Simulation summary

When C₆H₅NO₄S (P2₁/c) is calculated with r²SCAN+SOC, the energy separation of the spin-split valence bands is 0.00 meV, the VB spin-splitting coefficient α is 0.00 eV Å, the conduction-band spin splitting is 0.00 meV and the spin-splitting strength α in the conduction band is 0.00 eV Å.
We ran r²SCAN+SOC on C₄H₄Cl₆Ga₂N₂ (P2₁/c) and found that its energy separation of the spin-split valence bands is 0.00 meV, its VB spin-splitting coefficient α is 0.00 eV Å, its conduction-band spin splitting is 0.00 meV and its spin-splitting strength α in the conduction band is 0.00 eV Å.